Simulation summary

copper (Fm-3m), cleavage along a (111) plane doped with Mn at Cu sites, 1 Mn per 2 primitive in-plane unit cells (planar density 9.04 × 10¹⁴ cm⁻²), electrically neutral cell, fracture plane between layers initially 2.06 Å apart by PBEsol on rescaled r2SCAN geometries (remark: not checked against measurements) -> relaxed work of separation W_sep (both surfaces combined) 3.46 J m⁻²
ruthenium metal (P63/mmc), cleavage along a (0001) plane doped with Cu at Ru sites, 1 Cu per 2 primitive in-plane unit cells (planar density 7.9 × 10¹⁴ cm⁻²), electrically neutral cell, fracture plane between layers initially 2.13 Å apart by r2SCAN+rVV10 on r2SCAN geometries (remark: not checked against measurements; r2SCAN probably overstates the clean faces' magnetism) -> relaxed work of separation W_sep (both surfaces combined) 5.52 J m⁻²
gallium(III) phosphide (F-43m), cleavage along the (111) plane, stepped fracture surface, in-plane cell vectors of 7.71 and 7.71 Å at 60° to each other by PBEsol on rescaled r2SCAN geometries (remark: not checked against measurements; may depend on the slab's thickness) -> relaxed cleavage energy (sum over both faces, most stable structure found in r2SCAN) 2.16 J m⁻²
hafnium disulphide (P-3m1), cleavage along the (10-10) plane, 1T, stepped cut, 3.63 × 11.75 Å cell by r2SCAN+rVV10 (remark: not checked against measurements; may depend on the slab's thickness) -> relaxed work of separation (both faces together, for the lowest structure found in r2SCAN+rVV10) 1.562 J/m²
PbSe (Fm-3m), cleavage on the (110) plane, with a stepped cut in a cell of 6.18 × 8.74 Å by HSE06 on r2SCAN geometries (remark: not checked against measurements) -> relaxed cleavage energy (sum over both faces, most stable structure found in r2SCAN) 0.528 J m⁻²
titanium diboride (P6/mmm), cleavage along the (0001) plane, structure type: AlB2, bulk layer spacing at the cut: 1.61 Å, terminations of the two faces: Ti/B by RPBE on rescaled r2SCAN geometries (remark: not checked against measurements) -> relaxed W_sep (1×1 cell, total for the two surfaces) 7.74 J m⁻², unrelaxed cleavage energy (total for both faces) 7.91 J m⁻², maximum traction under rigid separation (estimated at the r2SCAN peak-traction opening) 48.7 GPa
CoAl (Pm-3m), cleavage on the (211) plane, with a stepped cut in a cell of 4.88 × 7.98 Å by r2SCAN (remark: not checked against measurements) -> relaxed cleavage energy (sum over both faces, most stable structure found in r2SCAN) 5.72 J m⁻²
antimony (R-3m), cleavage along the (0001) plane, A7 phase, cleavage across the 2.37 Å interlayer gap by PBEsol on rescaled r2SCAN geometries (remark: not checked against measurements) -> relaxed W_sep (1×1 cell, total for the two surfaces) 0.560 J m⁻², unrelaxed cleavage energy (total for both faces) 0.551 J m⁻², maximum traction under rigid separation (estimated at the r2SCAN peak-traction opening) 3.45 GPa
dititanium nitride (P42/mnm), cleavage along the (100) plane, anti-rutile-type structure, with a stepped cut in a cell of 3.02 × 9.87 Å by r2SCAN (remark: not checked against measurements; r2SCAN probably overstates the clean faces' magnetism) -> relaxed cleavage energy (sum over both faces, most stable structure found in r2SCAN) 5.57 J m⁻²
gallium(III) arsenide (F-43m), cleavage along the (111) plane, stepped fracture surface, in-plane cell vectors of 8.02 and 8.02 Å at 60° to each other by r2SCAN (remark: not checked against measurements; may depend on the slab's thickness) -> relaxed cleavage energy (sum over both faces, most stable structure found in r2SCAN) 1.806 J m⁻²
Ir (Fm-3m), cleavage through a sheet of Hf on Ir sites in the (111) plane, 3.91 Hf per nm² or 1 per 4 primitive cells of the plane, neutral cell, cut between atomic planes 2.22 Å apart by PBEsol on rescaled r2SCAN geometries (remark: not checked against measurements) -> relaxed work of separation W_sep (both surfaces combined) 5.23 J m⁻²
titania (P42/mnm), cleavage along the (111) plane, rutile-type, stepped cut, in-plane cell a = 5.46 Å, b = 10.69 Å, γ = 102° by r2SCAN (remark: not checked against measurements; may depend on the slab's thickness; the clean faces are a reconstruction, which may need heat to form) -> relaxed cleavage energy (sum over both faces, most stable structure found in r2SCAN) 2.43 J m⁻²